According to WC, hexagonal IrB (iridium boride) (space group P-6m2) has a mean density of states in a window of roughly ±0.2 eV centred on E_F of 0.402 states/eV per atom and an avg. Fermi velocity v_F of 4.444 10⁵ m/s.
At the PBEsol level, tetragonal Pd-In compound PdIn2 (space group I4/mcm) (-0.8% equibiaxial strain in (100)) shows a mean density of states in a window of roughly ±0.2 eV centred on E_F of 0.374 states/eV per atom, an energy relative to the unstrained structure of 1.102 meV per atom and an average in-plane normal stress (+ tensile, − compressive) of -0.984 GPa.